monoclinic KLiN2H4S2O6 (P21, No. 4) by r2SCAN (remark: signs depend on the cell's orientation) → ionic part of the EO coefficient r22 -0.87 pm/V, ionic part of the EO coefficient r12 0.49 pm/V, ionic part of the EO coefficient r52 0.34 pm/V, ionic part of the EO coefficient r43 -0.33 pm/V, ionic part of the EO coefficient r63 0.24 pm/V, ionic part of the EO coefficient r61 0.25 pm/V
trigonal Mg5Te4S (P3m1, No. 156) by r2SCAN and r2SCAN+rVV10 (remark: signs depend on the cell's orientation) → ionic part of the EO coefficient r33 -1.92 pm/V, ionic part of the EO coefficient r13 0.10 pm/V, ionic part of the EO coefficient r51 0.31 pm/V, ionic part of the EO coefficient r22 0.02 pm/V
Li2In2GeS6 (Cc) by r2SCAN (remark: signs depend on the cell's orientation) → ionic part of the EO coefficient r11 -0.65 pm/V, ionic part of the EO coefficient r53 0.49 pm/V, ionic part of the EO coefficient r31 0.17 pm/V, ionic part of the EO coefficient r33 -0.13 pm/V, ionic part of the EO coefficient r51 -0.41 pm/V, ionic part of the EO coefficient r23 -0.25 pm/V
orthorhombic Cu3VTe2S2 (Cmm2, No. 35) by r2SCAN (remark: signs depend on the cell's orientation) → ionic part of the EO coefficient r33 -0.34 pm/V, ionic part of the EO coefficient r51 0.09 pm/V, ionic part of the EO coefficient r42 -0.39 pm/V, ionic part of the EO coefficient r13 0.94 pm/V, ionic part of the EO coefficient r23 -0.15 pm/V
Ca5NbN5 (Cm) by r2SCAN (remark: signs depend on the cell's orientation) → ionic part of the EO coefficient r33 2.71 pm/V, ionic part of the EO coefficient r53 0.39 pm/V, ionic part of the EO coefficient r13 -0.56 pm/V, ionic part of the EO coefficient r31 -0.02 pm/V, ionic part of the EO coefficient r51 0.03 pm/V, ionic part of the EO coefficient r11 0.37 pm/V
Zn2GaSbO6 (R3) by r2SCAN (remark: signs depend on the cell's orientation) → ionic part of the EO coefficient r13 -0.55 pm/V, ionic part of the EO coefficient r51 -0.25 pm/V, ionic part of the EO coefficient r11 -0.19 pm/V, ionic part of the EO coefficient r22 0.33 pm/V, ionic part of the EO coefficient r33 0.09 pm/V, ionic part of the EO coefficient r41 -0.06 pm/V
monoclinic Fe2AsP3 (Pm, No. 6) by r2SCAN (remark: signs depend on the cell's orientation) → ionic part of the EO coefficient r11 -0.35 pm/V, ionic part of the EO coefficient r21 -0.46 pm/V, ionic part of the EO coefficient r31 -0.35 pm/V, ionic part of the EO coefficient r13 -0.26 pm/V, ionic part of the EO coefficient r33 -0.26 pm/V, ionic part of the EO coefficient r62 -0.17 pm/V
orthorhombic SnGeSe2 (Pmc21, No. 26) by r2SCAN and r2SCAN+rVV10 (remark: signs depend on the cell's orientation) → ionic part of the EO coefficient r33 -8.45 pm/V, ionic part of the EO coefficient r42 -0.87 pm/V, ionic part of the EO coefficient r23 -0.81 pm/V, ionic part of the EO coefficient r13 -0.49 pm/V, ionic part of the EO coefficient r51 -0.32 pm/V
wurtzite-derived Zn3WN4 by r2SCAN (remark: signs depend on the cell's orientation) → ionic part of the EO coefficient r33 0.18 pm/V, ionic part of the EO coefficient r51 -0.54 pm/V, ionic part of the EO coefficient r13 -0.40 pm/V, ionic part of the EO coefficient r23 -0.20 pm/V, ionic part of the EO coefficient r42 -0.21 pm/V
Sr2TaN3 (Cmc21) by r2SCAN (remark: signs depend on the cell's orientation) → ionic part of the EO coefficient r33 1.20 pm/V, ionic part of the EO coefficient r23 -0.73 pm/V, ionic part of the EO coefficient r42 -0.66 pm/V, ionic part of the EO coefficient r13 -0.71 pm/V, ionic part of the EO coefficient r51 -0.27 pm/V
rhombohedral HgP2 (R3m, No. 160) by r2SCAN and r2SCAN+rVV10 (remark: signs depend on the cell's orientation) → ionic part of the EO coefficient r22 0.68 pm/V, ionic part of the EO coefficient r51 -0.11 pm/V, ionic part of the EO coefficient r33 0.51 pm/V, ionic part of the EO coefficient r13 -0.11 pm/V
orthorhombic InAsS3 (Cmc21, No. 36) by r2SCAN and r2SCAN+rVV10 (remark: signs depend on the cell's orientation) → ionic part of the EO coefficient r51 -25.8 pm/V, ionic part of the EO coefficient r33 5.51 pm/V, ionic part of the EO coefficient r13 -1.99 pm/V, ionic part of the EO coefficient r23 1.16 pm/V, ionic part of the EO coefficient r42 0.81 pm/V
defect chalcopyrite ZnGa2Se4 (I-4, No. 82) by r2SCAN (remark: signs depend on the cell's orientation) → ionic part of the EO coefficient r41 -0.20 pm/V, ionic part of the EO coefficient r63 -0.07 pm/V, ionic part of the EO coefficient r51 0.11 pm/V, ionic part of the EO coefficient r13 0.06 pm/V
rhombohedral CaZrO3 (R3c, No. 161) by r2SCAN (remark: signs depend on the cell's orientation) → ionic part of the EO coefficient r33 8.07 pm/V, ionic part of the EO coefficient r51 1.41 pm/V, ionic part of the EO coefficient r13 1.33 pm/V, ionic part of the EO coefficient r22 -0.72 pm/V
Rb2Al2Si3O10 (Fdd2) by r2SCAN (remark: signs depend on the cell's orientation) → ionic part of the EO coefficient r33 1.51 pm/V, ionic part of the EO coefficient r13 0.76 pm/V, ionic part of the EO coefficient r23 -0.61 pm/V, ionic part of the EO coefficient r51 0.47 pm/V, ionic part of the EO coefficient r42 0.04 pm/V
orthorhombic ZnBeS2 (Pna21, No. 33) by r2SCAN (remark: signs depend on the cell's orientation) → ionic part of the EO coefficient r33 -0.25 pm/V, ionic part of the EO coefficient r23 -0.04 pm/V, ionic part of the EO coefficient r42 0.01 pm/V, ionic part of the EO coefficient r51 -0.02 pm/V, ionic part of the EO coefficient r13 0.09 pm/V